DFT (r2SCAN) predicts that an O atom (bonded to 3 In and 1 Ga; 2.68 Å from the defect) at interstitial H (charge -1; as H on metal; nearest metals In at 2.0 Å, In at 2.0 Å, Zn at 2.4 Å, Zn at 2.9 Å and In at 3.1 Å) in InGaZnO4 (amorphous, low density, 5.53 g/cm³) (remark: such values missed their lab check; a learned potential made the glass; usually not the lowest form at this charge) has a quadrupole coupling C_Q of ¹⁷O of -2.33 MHz and a field-gradient asymmetry η of 0.29.